First-principles data

| compound | space group | method | density of states within about 0.4 eV of the Fermi level [states/eV per atom] |
|---|---|---|---|
| Pt4SSe2Te5 | No. 156 | optB88-vdW | 0.354 |